Calculated properties

Compound & Case & Functional & Remark & ΔG°(25 °C) [kJ/mol] \\
\hline
the aqueous conversion of [ZnBr2(H2O)2] (tetrahedral, singlet) to [ZnBr2(H2O)4] (octahedral, singlet) & balanced by liquid water & ωB97M-V/SMD//B3LYP-D4 with 12 explicit outer waters and a learned potential's vibrations & not checked against measurements; unsure by about 10 kJ/mol; a structure keeps a stray imaginary mode & 22.0 \\
aqueous conversion of [Zr(C2H4NO2)(C2H5NO2)(OH)(H2O)3]²⁺ (pentagonal bipyramidal, singlet, ligand bound by 1 amine N and 2 carboxyl O, protonated at amine N) to [Zr(C2H5NO2)2(OH)2(H2O)2]²⁺ (pentagonal bipyramidal, singlet, ligand bound by 3 carboxyl O, protonated at amine N ×2) & balanced by liquid water; ligand, in any protonation state: glycinate & PBE0-D3(BJ)/SMD//B3LYP-D4 with no outer waters & not checked against measurements & 0.9 \\